amorphous In-Ga-Zn oxide (In:Ga:Zn = 3:1:2), O atom (bonded to 2 In and 1 Ga; 3.06 Å from the defect) at an O vacancy holding two H (charge 0; as two H on metals; the missing O was bonded to 4 In; nearest metals In at 1.9 Å, In at 2.2 Å, In at 2.4 Å, In at 2.4 Å and Ga at 3.4 Å) by r2SCAN (remark: such values missed their lab check; a learned potential made the glass) → ¹⁷O quadrupole coupling constant (C_Q) 3.97 MHz, EFG tensor asymmetry 0.67
amorphous In-Zn oxide (In:Zn = 1:3), O atom (bonded to 4 Zn; 3.87 Å from the defect) at interstitial H (charge +1; as a hydroxyl; nearest metals Zn at 2.5 Å, Zn at 2.5 Å, Zn at 2.5 Å, Zn at 2.6 Å and Zn at 2.7 Å) by LAK on r²SCAN geometries (remark: such values missed their lab check; a learned potential made the glass) → ¹⁷O quadrupole coupling constant (C_Q) 3.66 MHz
amorphous phase of In-Ga-Zn-O with 10:1:1 cation stoichiometry, O atom (bonded to 2 In and 1 Ga at 1.83 to 2.14 Å), defect-free, quenched sample 4 by LAK on r²SCAN geometries (remark: such values missed their lab check; a learned potential made the glass) → ¹⁷O quadrupole coupling constant (C_Q) 4.93 MHz
amorphous phase of In-Ga-Zn-O with 3:2:1 cation stoichiometry, O atom (bonded to 1 In and 2 Ga; 3.28 Å from the defect) at an O vacancy (charge +2; the missing O was bonded to 2 In and 1 Zn; nearest metals In at 2.3 Å, In at 2.6 Å, Zn at 2.8 Å, Ga at 2.9 Å and Ga at 3.4 Å) by r2SCAN (remark: such values missed their lab check; a learned potential made the glass) → ¹⁷O quadrupole coupling constant (C_Q) 4.45 MHz, EFG tensor asymmetry 0.23
low-density a-InGaZnO4 model with ρ = 5.24 g·cm⁻³, O atom (bonded to 3 In; to 4 In without the defect; 3.73 Å from the defect) at interstitial H (charge -1; as a hydroxyl; nearest metals Zn at 2.4 Å, Zn at 2.4 Å, Ga at 2.6 Å, In at 2.9 Å and In at 3.5 Å) by LAK on r²SCAN geometries (remark: such values missed their lab check; a learned potential made the glass; it may ionize in a larger cell; metals trap two of the electrons, and in HSE06 such forms are almost never as stable as charge +1) → ¹⁷O quadrupole coupling constant (C_Q) 4.51 MHz
amorphous phase of In-Ga-Zn-O with 2:2:1 cation stoichiometry, O atom (bonded to 3 In and 1 Ga at 1.89 to 2.36 Å), defect-free, quenched sample 3 by r²SCAN with semicore states (remark: such values missed their lab check; a learned potential made the glass) → ¹⁷O quadrupole coupling constant (C_Q) 4.57 MHz
amorphous phase of In-Ga-Zn-O with 2:1:2 cation stoichiometry, O atom (bonded to 1 Ga and 3 Zn; 2.64 Å from the defect) at an O vacancy holding one H (charge +1; as H on metal; the missing O was bonded to 2 In and 2 Zn; nearest metals Zn at 1.8 Å, Zn at 1.9 Å, In at 2.2 Å, In at 2.6 Å and Ga at 3.4 Å) by HSE06 on r²SCAN geometries (remark: such values missed their lab check; a learned potential made the glass; the sign means little, as η is near 1) → ¹⁷O quadrupole coupling constant (C_Q) -2.14 MHz
a-InGaO (In:Ga = 1:5), O atom (bonded to 1 In and 2 Ga at 1.82 to 2.10 Å), defect-free, quenched sample 1 by r2SCAN (remark: such values missed their lab check; a learned potential made the glass) → ¹⁷O quadrupole coupling constant (C_Q) 4.83 MHz, EFG tensor asymmetry 0.48